When MoReS4 (Pm) (uniaxially strained by +1% along [100]) is calculated with PBE+D3(BJ), the D(E) averaged from about 0.2 eV below to about 0.2 eV above E_F is 0.471 states/eV per atom, the strain energy is 0.686 meV atom⁻¹ and the uniaxial tensile stress (negative in compression) is 1.411 GPa. We ran PBEsol on gold dialuminide (AuAl2) (Fm-3m) (cell parameters taken from AuIn2) and found that its D(E) averaged from about 0.2 eV below to about 0.2 eV above E_F is 0.376 states/eV per atom and its mean Fermi velocity ⟨v_F⟩ is 9.895 10⁵ m/s. When Al6TaTi (Cmmm) ((010) in-plane biaxial strain of -1.5%) is calculated with r²SCAN, the D(E) averaged from about 0.2 eV below to about 0.2 eV above E_F is 0.254 states/eV per atom, the strain energy is 7.421 meV atom⁻¹ and the mean in-plane stress σ_∥ (positive = tensile) is -5.172 GPa. We ran PBEsol on AgBr6K2W (Fm-3m) (at 2 gigapascals) and found that its D(E) averaged from about 0.2 eV below to about 0.2 eV above E_F is 1.093 states/eV per atom. When CoIr2NiSi4 (Pm) (shear strain of +1.8% between the [001] and [010] directions) is calculated with r²SCAN (remark: doubtful), the D(E) averaged from about 0.2 eV below to about 0.2 eV above E_F is 0.223 states/eV per atom. We ran PBE+D3(BJ) on ordered Zr0.5Ti0.5Se2 (P2/m) (+1% biaxial (100) strain at constant perpendicular cell length) (remark: doubtful) and found that its D(E) averaged from about 0.2 eV below to about 0.2 eV above E_F is 0.200 states/eV per atom. We ran rSCAN on hcp metallic rhodium (P6_3/mmc) (at 6 gigapascals) and found that its D(E) averaged from about 0.2 eV below to about 0.2 eV above E_F is 1.607 states/eV per atom and its mean Fermi velocity ⟨v_F⟩ is 3.961 10⁵ m/s. When Hf2N (P42/mnm) (on the lattice of Ti2N) is calculated with LDA (remark: doubtful: the average over energy may be far from the value at the Fermi level itself, and can even change the other way), the D(E) averaged from about 0.2 eV below to about 0.2 eV above E_F is 0.450 states/eV per atom. When HfSi4Ta2W (Pm) is calculated with PBE, the D(E) averaged from about 0.2 eV below to about 0.2 eV above E_F is 0.480 states/eV per atom. When CdS2Sn (P4mm) is calculated with rSCAN (remark: doubtful), the D(E) averaged from about 0.2 eV below to about 0.2 eV above E_F is 0.067 states/eV per atom. When Ni2B (I4/mcm) (+2% biaxial strain in the (110) plane) is calculated with LDA, the D(E) averaged from about 0.2 eV below to about 0.2 eV above E_F is 0.622 states/eV per atom, the strain energy is 10.18 meV atom⁻¹ and the mean in-plane stress σ_∥ (positive = tensile) is 9.580 GPa. When CoNiGeSi (P21) (-1% biaxial strain in the (001) plane) is calculated with revPBE, the D(E) averaged from about 0.2 eV below to about 0.2 eV above E_F is 0.453 states/eV per atom.